{"formula": "GdTa3O9", "sg": "P21/m", "case": "(10-1) surface, ending in 2 O over Gd and O, from the bulk band edges", "xc": "HSE06 hybrid DFT", "electron affinity [eV]": 2.16}
{"formula": "BaY4Si5O17(100) surface", "sg": "P2_1/m, monoclinic", "case": "2 O termination above Y2O7, from the bulk band edges", "xc": "r2SCAN meta-GGA", "electron affinity [eV]": 1.28}
{"formula": "Ba4TiP4(100) surface", "sg": "P-43n, cubic", "case": "2 Ba termination above 2 P (out of Ba4P2), Ti, Ba4P2, 2 Ba, 2 P, 4 P, 2 Ba, 3 Ti, 2 Ba and 6 P, from the bulk band edges", "xc": "HSE06 hybrid DFT", "electron affinity [eV]": 0.90}
{"formula": "BiTiTaO6(10-10) surface", "sg": "P-31c, trigonal", "case": "Ti (out of TiTa) termination above a half-occupied layer of O, a half-occupied layer of O, Ta (out of TiTa) and Bi2O4, from the bulk band edges", "xc": "HSE06 hybrid DFT", "electron affinity [eV]": 2.96}
{"formula": "SnGe2O6(100) surface", "sg": "C2/c, monoclinic", "case": "O termination above Sn, from the bulk band edges", "xc": "r2SCAN meta-GGA", "electron affinity [eV]": 5.65}
{"formula": "Rb2ZnBr4", "sg": "Pnma", "case": "(010) surface, ending in Br over Rb2ZnBr2, from the bulk band edges", "xc": "HSE06 hybrid DFT", "electron affinity [eV]": 2.41}
{"formula": "C20H26MnN4O12S2(1-10) surface", "sg": "P-1, triclinic", "case": "H2O (out of CH2O) termination above 2 O (out of HO2), 2 H, H, 2 H (out of CH2), H (out of H2N), C3O (out of C4O), CS, MnC2H3N2O4 (out of MnC2H4N2O4) and CS, from the bulk band edges", "xc": "HSE06 hybrid DFT", "electron affinity [eV]": 3.83}
{"formula": "spurrite (Ca5Si2O8(CO3))", "case": "(100) surface, 2 O termination above Ca, from the bulk band edges", "xc": "r2SCAN meta-GGA", "electron affinity [eV]": 2.09}